DFT results

Q: What does DFT-r2SCAN give for PbGe2O6 in P42/mnm?
A: The magnetization M is 0.00 Bohr magnetons per atom.

Task: estimate the r2SCAN+rVV10 result for Tb2Pt3Ge5 in Cmc21.
Answer: particle elongation (Gibbs–Wulff construction) 1.02, degree of flatness of the equilibrium particle shape 1.099, weighted surface energy of the Wulff shape 1.24 J/m² and 5 nm particle formation energy -0.664 eV atom⁻¹

Task: estimate the DFT-r2SCAN result for the (11-20) surface of Ca7Ta12SiO38 in R3 (remark: perhaps lowered by a distortion).
Answer: γ_surf 0.92 J/m²

Q: What does HSEsol give for Mg3SeS2 in P-3m1?
A: The formation energy per atom is -1.56 eV atom⁻¹.

Task: estimate the r2SCANh result for TbCoO3 in Pnma.
Answer: formation energy per atom -2.67 eV atom⁻¹

Q: What does DFT-r2SCAN give for rock-salt VC (spin-restricted)?
A: The ρ is 5.87 g/cm3, the atomization energy per atom is 6.67 eV atom⁻¹ and the density of states at the Fermi level is 0.536 per eV per atom.
Experiment gives VC (NaCl type, Fm-3m) a density of 5.81 g/cm³ (theoretical density). Experiment gives VC (NaCl-type, Fm-3m) a cohesive energy of 6.865 eV per atom.

Q: What does DFT-r2SCAN give for luzonite-type In0.75Ga0.25As in P-43m?
A: The atomic volume is 27.0 Å³ per atom.

Task: estimate the HSE06+D3 result for Ag2HgSiTe2Se2 in C2.
Answer: calculated Eg 1.07 eV

Q: What does an optimally tuned hybrid with spin-orbit coupling give for TlAg7B24O40 in P1?
A: The calculated Eg is 4.96 eV.

Task: estimate the DFT-r2SCAN result for Mn5Os3 in Cmmm.
Answer: formation energy per atom -0.08 eV atom⁻¹

Q: What does DFT-r2SCAN give for the (100) surface of Cu11Ga3 in Amm2 (remark: on the Cu6Ga side of (100), next to Cu)?
A: The kinetic barrier to dissociative adsorption of CH4 gas with the r2SCAN meta-GGA is 1.347 eV, the dissociative chemisorption energy of CH4 with fragments on neighbouring sites at the r²SCAN level is 0.35 eV and the ETS for CH4 dissociation in r2SCAN is 1.35 eV.

Task: estimate the DFT-r2SCAN result for the (20-1) surface plane of Hf2MnSi2 in C2/m.
Answer: work function φ 3.72 eV

Task: estimate the RPBE result for the (110) surface plane of AgCuZnSiTe4 in I-4 (remark: relaxed again to a volume 9% larger than its try's).
Answer: ΔE_H (RPBE) 0.47 eV

Q: What does r2SCAN+rVV10 give for Ba3OTe2 in P4/nmm?
A: The magnetization M is 0.00 Bohr magnetons per atom.

Q: What does DFT-r2SCAN give for AgMg2GaS4 in I-42m?
A: The me* is 0.25 m_0.

Q: What does r2SCAN+rVV10 give for the v_Zn^{0} defect in ZnInAsSe in R3m (Zn-rich regime)?
A: The formation enthalpy is 2.37 eV.